When Ta-site Fe in LiNbO3-type LiTaO3 (in the growth that favours it most, with chemical potentials relative to the elements of -2.65 eV for Fe and -8.51 eV for Ta) is calculated with r²SCAN with HSE06 band edges (remark: not checked against measurements), the formation energy in the -3 charge state with the Fermi level at the valence band maximum is 10.88 eV and the formation energy with the Fermi level at midgap is 1.01 eV.